| Formula | Case | Functional | Remark | log10 of the equilibrium site occupancy (fraction of sites) by the intact molecule at 250 °C, neglecting reactions |
|---|---|---|---|---|
| amorphous SiO<sub>2</sub> film surface with an areal OH density of 4.1/nm² | H2O adsorbed on a full inhibitor layer of trimethoxy(phenyl)silane (bound by SiPh(OMe)3 + H* → SiC8H11O2* + CH4O; 2.1 per nm²), A = 1.45 nm², P = 10 Pa | transition-state theory on HSE06-D3(BJ)//r²SCAN+rVV10 | r2SCAN+rVV10 missed its lab check on layers' densities and losses; one patch of a glass that a learned potential made; the slab has a lower form | -6.6 |